Relaxed structures from a DFT study of these cases:
- solid Ru(C15H19)2 (C15H19 has SMILES CC(C)c1c[c-](C(C)C)c2ccccc12); molecular crystal, hypothetical packing copied from the Fe analogue
- gaseous Ru(C15H19)2 (C15H19 has SMILES CC(C)c1c[c-](C(C)C)c2ccccc12); hypothetical packing copied from the Fe analogue

They can include metastable forms, forms that only their symmetry keeps from distorting, and reference structures, such as a clean host or a free molecule. Many lattices were held, and may come from another functional.

The crystal (Ru(C15H19)2), relaxed in rev-vdW-DF2 with the lattice free:
{"group": "P2_1/c", "cell": {"a": 16.915, "b": 9.876, "c": 15.888, "beta": 116.13}, "sites": [["C", "4e", 0.0073, 0.1477, 0.3514], ["C", "4e", 0.0307, 0.7259, 0.9214], ["C", "4e", 0.0818, 0.1351, 0.8439], ["C", "4e", 0.0909, 0.2328, 0.3989], ["C", "4e", 0.1149, 0.5931, 0.5381], ["C", "4e", 0.1213, 0.7111, 0.4781], ["C", "4e", 0.1725, 0.1576, 0.4101], ["C", "4e", 0.1788, 0.0446, 0.3556], ["C", "4e", 0.1816, 0.5748, 0.0909], ["C", "4e", 0.1904, 0.6892, 0.0388], ["C", "4e", 0.2116, 0.1904, 0.6954], ["C", "4e", 0.2368, 0.7058, 0.794], ["C", "4e", 0.2616, 0.2047, 0.4666], ["C", "4e", 0.2674, 0.5204, 0.1502], ["C", "4e", 0.27, 0.0139, 0.3821], ["C", "4e", 0.2839, 0.7123, 0.0714], ["C", "4e", 0.2905, 0.0975, 0.7171], ["C", "4e", 0.2956, 0.188, 0.0328], ["C", "4e", 0.3061, 0.5973, 0.8441], ["C", "4e", 0.3217, 0.1167, 0.4494], ["C", "4e", 0.3295, 0.0507, 0.8201], ["C", "4e", 0.3311, 0.6887, 0.5466], ["C", "4e", 0.3314, 0.6085, 0.1397], ["C", "4e", 0.3435, 0.5409, 0.7788], ["C", "4e", 0.3854, 0.1697, 0.0796], ["C", "4e", 0.4141, 0.1406, 0.4982], ["C", "4e", 0.4218, 0.6922, 0.5895], ["C", "4e", 0.4252, 0.6072, 0.1816], ["C", "4e", 0.4445, 0.2453, 0.5618], ["C", "4e", 0.4685, 0.7068, 0.1574], ["H", "4e", 0.004, 0.6178, 0.22], ["H", "4e", 0.0054, 0.6783, 0.9676], ["H", "4e", 0.0117, 0.0552, 0.3917], ["H", "4e", 0.0174, 0.1963, 0.1204], ["H", "4e", 0.0244, 0.0762, 0.839], ["H", "4e", 0.0339, 0.6482, 0.8734], ["H", "4e", 0.051, 0.7052, 0.1554], ["H", "4e", 0.0718, 0.5125, 0.4934], ["H", "4e", 0.0721, 0.1582, 0.7723], ["H", "4e", 0.0868, 0.6284, 0.5851], ["H", "4e", 0.0992, 0.2395, 0.97], ["H", "4e", 0.1196, 0.535, 0.0856], ["H", "4e", 0.123, 0.5107, 0.8035], ["H", "4e", 0.1409, 0.0709, 0.8772], ["H", "4e", 0.1438, 0.6686, 0.4278], ["H", "4e", 0.1586, 0.1347, 0.7029], ["H", "4e", 0.1801, 0.5493, 0.5822], ["H", "4e", 0.1805, 0.6621, 0.7333], ["H", "4e", 0.1849, 0.2297, 0.6232], ["H", "4e", 0.2119, 0.7491, 0.3411], ["H", "4e", 0.23, 0.2234, 0.2443], ["H", "4e", 0.2509, 0.121, 0.0461], ["H", "4e", 0.2642, 0.7134, 0.2671], ["H", "4e", 0.2787, 0.0006, 0.8349], ["H", "4e", 0.2919, 0.0123, 0.2185], ["H", "4e", 0.2961, 0.6099, 0.4952], ["H", "4e", 0.3419, 0.1565, 0.7078], ["H", "4e", 0.3546, 0.1381, 0.8678], ["H", "4e", 0.3611, 0.6453, 0.9048], ["H", "4e", 0.3697, 0.6233, 0.7514], ["H", "4e", 0.3841, 0.5216, 0.337], ["H", "4e", 0.3973, 0.0311, 0.3159], ["H", "4e", 0.4118, 0.0875, 0.1304], ["H", "4e", 0.4591, 0.6167, 0.5714], ["H", "4e", 0.4596, 0.2093, 0.3094], ["H", "4e", 0.4599, 0.0783, 0.4836], ["H", "4e", 0.4618, 0.5285, 0.2323], ["H", "4e", 0.4847, 0.7356, 0.4005], ["Ru", "4e", 0.2442, 0.5076, 0.0043]]}

A free molecule (30 C, 38 H and 1 Ru atoms), relaxed in rev-vdW-DF2:
69
pbc="F F F"
H 0.767 3.934 3.04
H 1.376 1.957 4.416
H -3.064 3.601 -1.694
H -3.133 3.859 0.776
H 0.767 3.821 0.566
H 1.995 -0.196 3.36
H -2.38 1.463 -2.739
H -2.529 1.983 2.276
H 2.404 3.968 -2.954
H 3.444 2.63 -2.394
H 2.743 3.762 -1.214
H 1.921 0.988 -3.662
H 0.84 2.309 -4.156
H 0.185 0.908 -3.264
H 1.181 -3.125 -0.202
H 2.692 -3.95 0.277
H 2.691 -2.827 -1.099
H 4.6 -1.476 0.056
H 4.375 -0.895 1.724
H 4.57 -2.642 1.407
H 0.452 -2.255 -2.432
H -0.581 -3.005 -3.682
H -0.784 -3.453 -1.975
H -3.303 -2.796 -2.148
H -3.048 -2.374 -3.863
H -3.746 -1.176 -2.738
H -1.288 -3.073 2.642
H -0.849 -2.281 4.17
H 0.156 -2.029 2.715
H -3.22 -1.277 4.271
H -3.807 -0.256 2.931
H -3.632 -2.011 2.697
H 0.436 2.94 -1.803
H 2.177 -2.1 1.845
H -1.33 -0.689 -3.211
H -1.313 -0.05 3.219
H 2.134 -0.579 -1.826
H -1.168 -2.606 0.266
C 1.04 3.004 2.537
C 1.384 1.867 3.327
C -2.786 2.752 -1.065
C -2.831 2.898 0.353
C 1.041 2.947 1.162
C 1.727 0.667 2.744
C -2.404 1.565 -1.651
C -2.5 1.858 1.191
C 2.547 3.224 -2.153
C 1.047 1.585 -3.353
C 2.268 -3.005 -0.096
C 4.127 -1.708 1.025
C -0.563 -2.612 -2.654
C -3.006 -1.985 -2.833
C -0.876 -2.148 3.078
C -3.183 -1.127 3.18
C 1.316 2.307 -2.032
C 2.604 -1.855 0.854
C -1.588 -1.489 -2.492
C -1.732 -0.937 2.703
C 1.923 -0.015 -0.919
C -1.445 -1.56 0.148
C 1.411 1.73 0.521
C 1.749 0.571 1.324
C -2.063 0.462 -0.818
C -2.121 0.608 0.624
C 1.492 1.356 -0.88
C 2.024 -0.534 0.425
C -1.595 -0.878 -1.116
C -1.707 -0.647 1.227
Ru -0.028 0.091 0.045
